With r2SCAN, we obtain for CaCdVO3Te in P21/m a calculated bandgap energy of 0.4 eV.
Calculations on MgNb₃Mn₃Be₅ in P3m1 with r2SCAN yield a calculated bandgap energy of 0.0 eV.